Calculated properties

An In atom (bonded to 6 O; 3.55 Å from the defect) at an O vacancy holding two H (charge 0; as two H on metals; the missing O was bonded to 1 In, 1 Ga and 1 Zn; nearest metals Ga at 2.0 Å, Zn at 2.2 Å, In at 2.2 Å, Ga at 3.0 Å and Zn at 3.7 Å) in InGaZnO4 in a low-density amorphous state at 4.75 g/cm³ was studied in HSE06 on r2SCAN geometries (remark: such values missed their lab check, which had only other elements; a learned potential made the glass), where its ¹¹⁵In nuclear quadrupole coupling constant (C_Q) equals -197 MHz.
The complex formed by a missing O atom and Si-site P in α-quartz O2Si (net spin 1 μB at charge 0 and 0 μB at charge -1, in a metastable form at charge -1) was studied in DFT-r2SCAN (remark: such values missed their lab check), where its luminescence band width at 0 K for capture of a hole by the defect with charge -1 equals 0.65 eV.